Computed values

ωB97X-D3(BJ) run on metathesis reaction TaI₅ + SiCl₄ → TaClI₄ + SiCl₃I in the gas phase finished: distance between the newly bonded Ta and Cl atoms in the first product = 2.31 Å, Ta–Cl Mayer bond order in the first product (new bond) = 1.17, Hirshfeld atomic charge of tantalum in product 1 = 0.38 e, length of the new silicon–iodine bond in the second reaction product = 2.39 Å, Si–I Mayer bond order in the second product (new bond) = 1.24, Hirshfeld (stockholder) charge on the second product's Si atom = 0.29 e